Within SevenNet-0 (machine-learned potential), LuCuO₃ (Pm3̄m) (at the lattice parameters of LaCuO₃) is found to have a vL (polycrystal) of 5.175 km/s, a polycrystalline transverse sound velocity of 2.819 km/s and a Debye temperature derived from elastic moduli of 413.4 K. Within MACE-MPA-0 (machine-learned potential), Hf2RuIr (Fm-3m) is found to have a vL (polycrystal) of 3.978 km/s, a polycrystalline transverse sound velocity of 1.698 km/s and a Debye temperature derived from elastic moduli of 220.6 K. Within MACE-MPA-0 (machine-learned potential), LiZrPtGa (F4̄3m) is found to have a vL (polycrystal) of 4.933 km/s, a polycrystalline transverse sound velocity of 2.515 km/s and a Debye temperature derived from elastic moduli of 334.3 K. Co2PtPd (P4/nmm) was studied in DFT-PBEsol, where its vL (polycrystal) equals 5.314 km/s, its polycrystalline transverse sound velocity equals 2.872 km/s and its Debye temperature derived from elastic moduli equals 408.1 K. Ag2HfWO6 (Fm-3m) was studied in PET-OMat-S+D3(BJ) (machine-learned potential), where its vL (polycrystal) equals 5.834 km/s, its polycrystalline transverse sound velocity equals 3.008 km/s and its Debye temperature derived from elastic moduli equals 428.5 K. Mo₂CrMn (Fm3̄m) was studied in MACE-MPA-0 (machine-learned potential), where its vL (polycrystal) equals 6.681 km/s, its polycrystalline transverse sound velocity equals 3.478 km/s and its Debye temperature derived from elastic moduli equals 486.6 K. Within PET-OMAD-S (machine-learned potential), Sc₂Ni₂Se₇ (Fd3̄m) is found to have a vL (polycrystal) of 4.654 km/s, a polycrystalline transverse sound velocity of 2.123 km/s and a Debye temperature derived from elastic moduli of 263.1 K. Within hybrid DFT (HSE06), YRu (R3̄m) is found to have a vL (polycrystal) of 4.263 km/s, a polycrystalline transverse sound velocity of 1.919 km/s and a Debye temperature derived from elastic moduli of 236.7 K. Within DFT-PBEsol, Y₄SiPTeSe (Imma) (C2/m ordered phase, 100% dissimilar pairs) is found to have a vL (polycrystal) of 5.177 km/s, a polycrystalline transverse sound velocity of 3.026 km/s and a Debye temperature derived from elastic moduli of 344.0 K. B2 VRu (Pm3̄m) was studied in PET-OMat-S (machine-learned potential), where its vL (polycrystal) equals 5.850 km/s, its polycrystalline transverse sound velocity equals 2.716 km/s and its Debye temperature derived from elastic moduli equals 381.7 K. CaSiS3 (Pm-3m) was studied in MACE-MPA-0 (machine-learned potential), where its vL (polycrystal) equals 6.341 km/s, its polycrystalline transverse sound velocity equals 3.395 km/s and its Debye temperature derived from elastic moduli equals 418.4 K. Co₂Sn₃Pb (Pn3̄m) was studied in PET-OMat-S (machine-learned potential), where its vL (polycrystal) equals 3.544 km/s, its polycrystalline transverse sound velocity equals 1.735 km/s and its Debye temperature derived from elastic moduli equals 211.6 K. Within DFT (r2SCAN), Mn₂AlIn (P4/mmm) is found to have a vL (polycrystal) of 4.926 km/s, a polycrystalline transverse sound velocity of 2.952 km/s and a Debye temperature derived from elastic moduli of 384.8 K. Within hybrid DFT (HSE06), TaGe2 (I4/mmm) is found to have a vL (polycrystal) of 5.606 km/s, a polycrystalline transverse sound velocity of 3.532 km/s and a Debye temperature derived from elastic moduli of 459.2 K. Ir₇Ag (Fm3̄m) was studied in MACE-MPA-0 (machine-learned potential), where its vL (polycrystal) equals 5.376 km/s, its polycrystalline transverse sound velocity equals 2.934 km/s and its Debye temperature derived from elastic moduli equals 398.8 K. In experiments on VO2 (phase not stated), the Debye temperature is 750 K (150 to 300 K, calorimetric, heat capacity). VO2 (C2/m) was studied in DFT-PBEsol, where its vL (polycrystal) equals 7.453 km/s, its polycrystalline transverse sound velocity equals 3.917 km/s and its Debye temperature derived from elastic moduli equals 603.4 K. Within EAM (force field), MoFe₄Au (F4̄3m) is found to have a vL (polycrystal) of 5.350 km/s, a polycrystalline transverse sound velocity of 2.760 km/s and a Debye temperature derived from elastic moduli of 389.4 K. Within SevenNet-l3i5 (machine-learned potential), Pb2NbIrO6 (Fm-3m) (on the lattice of Ba2NbIrO6) is found to have a vL (polycrystal) of 5.105 km/s, a polycrystalline transverse sound velocity of 2.457 km/s and a Debye temperature derived from elastic moduli of 342.2 K. Within DFT (r2SCAN), Rh₃MnAs₄ (Pm) is found to have a vL (polycrystal) of 4.714 km/s, a polycrystalline transverse sound velocity of 2.554 km/s and a Debye temperature derived from elastic moduli of 338.2 K. Within PET-OMat-S (machine-learned potential), KVBr₆ (F4̄3m) is found to have a vL (polycrystal) of 1.694 km/s, a polycrystalline transverse sound velocity of 0.786 km/s and a Debye temperature derived from elastic moduli of 79.89 K. Mn₄FeRu₃Ni₄In₄ (P4̄3m) was studied in MACE-MPA-0 (machine-learned potential), where its vL (polycrystal) equals 4.670 km/s, its polycrystalline transverse sound velocity equals 2.199 km/s and its Debye temperature derived from elastic moduli equals 300.9 K. Within PET-MAD-S 1.6 (machine-learned potential), Cs₂PdH₆ (Fm3̄m) (at the lattice parameters of Rb₂PdH₆) is found to have a vL (polycrystal) of 2.766 km/s, a polycrystalline transverse sound velocity of 0.779 km/s and a Debye temperature derived from elastic moduli of 102.9 K. Y₄AsSb₂Se (Imma) (Imma ordered phase, 62% dissimilar pairs) was studied in DFT-PBEsol, where its vL (polycrystal) equals 4.738 km/s, its polycrystalline transverse sound velocity equals 2.765 km/s and its Debye temperature derived from elastic moduli equals 307.9 K. Zn₃CuSe₄ (P4̄3m) was studied in SevenNet-0 (machine-learned potential), where its vL (polycrystal) equals 3.966 km/s, its polycrystalline transverse sound velocity equals 1.789 km/s and its Debye temperature derived from elastic moduli equals 211.0 K.